Simulation summary

compound, symmetry, system, functional, lowest zone-centre optic mode frequency (negative when imaginary) [cm-1]
cubic perovskite CsYbCl3, Pm-3m, +0.8% uniaxial strain along [110], r²SCAN, 42.03